- adsorbate-free W(110) against non-crystalline Si3N4 with 4.3 NH2 and 4.3 NH per square nanometre, initial uptake of tetrakis(dimethylamido)hafnium after the inhibitor acetic acid (100 Pa; a full layer wherever it stays), precursor partial pressure 10 Pa: transition-state theory on rev-vdW-DF2//r2SCAN+rVV10 (no better than guessing on published processes) (remark: this method missed its lab check on sticking probabilities; first steps on ideal surfaces, not a film's selectivity; one patch of a glass that a learned potential made; the slab has a lower form; this approach missed its lab check on selectivity; uptake on Si3N4 may be too low; uptake on W(110) is rough) log10 uptake rate on W(110) minus log10 uptake rate on Si3N4 at 150 °C -18.2, log10 uptake rate on W(110) minus log10 uptake rate on Si3N4 at 250 °C -14.8, log10 uptake rate on W(110) minus log10 uptake rate on Si3N4 at 350 °C -12.5